DFT results

## KNiRhCl₆ (P-31c)
HSE06 results
remark: doubtful: it includes the strain energy of another functional's geometry
energy per atom referenced to the P312 atomic arrangement: -0.159 meV atom⁻¹

## RbMoTeO₆ (P-31c)
r²SCAN-L results
remark: doubtful: it includes the strain energy of another functional's geometry
energy per atom referenced to the P312 atomic arrangement: -0.019 meV atom⁻¹

## BaPtTeS₆ (P-31c)
MS2 results
remark: doubtful: it includes the strain energy of another functional's geometry
energy per atom referenced to the P312 atomic arrangement: 0.406 meV atom⁻¹

## MgTlO₆Br (P-31c)
r2SCAN results
energy per atom referenced to the P312 atomic arrangement: -17.74 meV atom⁻¹

## CdGeTeO₆ (P-31m)
MS0 results
remark: doubtful: it includes the strain energy of another functional's geometry
energy per atom referenced to the P312 atomic arrangement: 217.2 meV atom⁻¹

## Na₂TeF₆ (P-31c)
LDA results
energy per atom referenced to the P312 atomic arrangement: -1.972 meV atom⁻¹

## RbCrVCl6 (P-31c)
HSE06 results
remark: doubtful: it includes the strain energy of another functional's geometry
energy per atom referenced to the P312 atomic arrangement: -0.120 meV atom⁻¹

## ZrTiWTe₆ (P-31m)
PET-MAD-S 1.6 (machine-learned potential) results
remark: doubtful: it includes the strain energy of another functional's geometry
energy per atom referenced to the P312 atomic arrangement: -5.996 meV atom⁻¹

## HfNbSnS6 (P-31m)
MACE-MPA-0 (machine-learned potential) results
remark: doubtful: it includes the strain energy of another functional's geometry
energy per atom referenced to the P312 atomic arrangement: 8.339 meV atom⁻¹

## FePbTeO6 (P-31c)
mBEEF results
remark: doubtful: it includes the strain energy of another functional's geometry
energy per atom referenced to the P312 atomic arrangement: -1.023 meV atom⁻¹

## HfZrMoS6 (P-31m)
vdW-DF-cx results
remark: doubtful: it includes the strain energy of another functional's geometry
energy per atom referenced to the P312 atomic arrangement: -14.93 meV atom⁻¹

## YZrSbO₆ (P-31m)
HSE06 results
energy per atom referenced to the P312 atomic arrangement: 17.71 meV atom⁻¹